crystal  theory  remark  result
amorphous Ca0.5La0.5O1.07N0.12 on 4H-SiC  r2SCAN with hybrid band edges  a learned potential made the glass; this method failed a lab check: barrier for electrons  electron barrier from 4H-SiC into Ca0.5La0.5O1.07N0.12 -0.474 eV
HfN(100)/TiN(100)  r2SCAN+rVV10  -  work of separation 1.36 J/m^2; minimum atom–atom distance between film and substrate 2.33 Å; contact potential -0.644 eV
WTe2 on MoSTe  r2SCAN+rVV10  -  interfacial binding energy (Eb) 17.6 meV/Å^2; interlayer separation 3.95 Å; interface dipole (ID) 0.0261 eV
BaAg5(0001)/hexagonal CdS(11-20)  r2SCAN+rVV10  -  minimum atom–atom distance between film and substrate 2.64 Å; dipole-induced potential shift at the interface -2.27 eV
Ca2AsI(10-14) contacted by Al(100)  r2SCAN+rVV10 with HSE06 band edges  this method failed a lab check: a barrier's change between two metals on one substrate  electron Schottky barrier 0.791 eV; hole Schottky barrier 1.31 eV
CaPtO3(010) contacted by Ag(110), coincidence cell 3  r2SCAN+rVV10 with HSE06 band edges  this method failed a lab check: a barrier's change between two metals on one substrate  electron Schottky barrier 1.41 eV; hole Schottky barrier 1.69 eV
Au2O3(010)/YOF(0001) junction, coincidence cell 2  r2SCAN+rVV10 with HSE06 band edges  -  hole barrier from Au2O3 into YOF 1.21 eV; electron barrier from YOF into Au2O3 -2.95 eV
Sr(001)/CaF2(110)  r2SCAN+rVV10  this method failed a lab check: a work of adhesion's change between two substrates  work of separation 0.620 J/m^2; metal–substrate work of adhesion Wa (not exceeding 2σ_metal) 0.621 J/m^2; contact angle θ 61.1 degrees